Crystal	Space group	System	Theory	Remark	Result
a-SiOₓ (x = 1.5, Si44O66 model)	-	reaction Si-Si + H2O → Si-OH + H-Si of one molecule with one Si-Si bond, at one 2.41 Å bond picked for a low transition state, with the attacked Si bonded to 2 O and 2 Si, and the leaving Si to 4 Si at angles of 97°, 118° and 121° to the bond	PBE0-D3(BJ) on r²SCAN+rVV10 geometries	not checked against measurements; the glass is a bond-switching model	insertion energy of the intact molecule from the gas phase to a site beside the bond in the empty glass 0.03 eV
the gas-phase reaction Zr(MeCp)2Me(OMe) + HF → Zr(MeCp)2F(OMe) + CH4	-	-	ωB97M-V//PBE0-D3(BJ)	not checked against measurements; the reactants first form a complex; the barrier from the reactants' complex may be much higher	HTS − ΣH(separated reactants) at 298 K, one step -2.2 kJ mol⁻¹; one-step Gibbs free energy barrier at 298 K and 1 bar relative to the separated reactants 44 kJ mol⁻¹; one-step Gibbs free energy barrier at 500 K and 1 bar relative to the separated reactants 75 kJ mol⁻¹; one-step Gibbs free energy barrier at 700 K and 1 bar relative to the separated reactants 107 kJ mol⁻¹
amorphous In-Ga-Zn-O (In:Ga:Zn = 1:4:1)	-	Ga atom (neighbours O at 1.79, 1.85, 1.87 and 2.00 Å; nearest metal Ga at 2.91 Å; 3.93 Å from the defect) at an O vacancy (charge +1; the missing O was bonded to 3 Ga; nearest metals Ga at 1.7 Å, Ga at 1.9 Å, Ga at 2.6 Å, Zn at 3.4 Å and Ga at 3.4 Å)	HSE06 on r²SCAN geometries	not checked against measurements; a learned potential made the glass; this method's Ga and In couplings were 30 to 70% too small in two measured radicals; the isotropic part lacks core polarization; this form is never the stable one in HSE06	Ga-69 isotropic HFCC -22.1 MHz; smallest-magnitude ⁶⁹Ga A-tensor principal value -21.6 MHz; intermediate-magnitude principal value of the ⁶⁹Ga hyperfine tensor -21.7 MHz; gallium-69 principal hyperfine parameter A of largest magnitude -22.9 MHz
amorphous InGaZnO4 of low density (5.53 g/cm³)	-	nearest metal to an H on metal at an O vacancy holding two H (charge +2)	LAK ΔSCF on r²SCAN geometries	not checked against measurements; a learned potential made the glass; without the cell's charged background, about 0.2 eV higher per unit of positive charge; some sites include a lasting rearrangement of the glass	average Ga 2p binding energy shift for 4 sites occupied by Ga, with respect to the Ga average in the defect-free film 0.25 eV; Ga 2p binding energy minus its mean value in the defect-free film (minimum over 4 Ga sites) -0.06 eV; Ga 2p chemical shift with respect to the average Ga 2p binding energy in the defect-free film, highest of 4 sites where that atom is gallium 0.56 eV
diamond cubic Si	Fd-3m	Re on Si's site, net spin 2 μB at charge +1 and 1 μB at charge 0	DD-r²SCAN + one-dimensional multiphonon theory with HSE06 coupling	other routes probably dominate; such values missed their lab check badly, and real capture can be far faster	direct multiphonon hole capture cross-section at room temperature, charge state 0 6.5e-21 cm²
[Ce(C6H5O2)(H2O)7]²⁺ in aqueous solution	-	capped square antiprismatic, doublet, ligand bound by 1 phenolic O and 1 phenolic OH, protonated at coordinated phenolic O; ligand, in any protonation state: catecholate	ωB97M-V/SMD//B3LYP-D4 with no outer waters	-	Wiberg bond order from Ce to the ligand's phenolic O 0.62; Wiberg bond order from Ce to the ligand's phenolic OH 0.23; smallest WBI between Ce and a coordinated water molecule 0.23; max Wiberg BO for Ce–aqua bonds 0.29
gas-phase reaction Nb2Cl10 → 2 NbCl5	-	-	CCSD(T)//PBE0-D3(BJ)	not checked against measurements	heat of dissociation at 298 K 62.2 kJ mol⁻¹
gas-phase fragmentation of the rearranged YH2(NH2)⁺ cation to YH(NH2)⁺ and atomic hydrogen	-	-	ωB97M-V//ωB97X-D3(BJ)	not checked against measurements	0 K dissociation energy 1.92 eV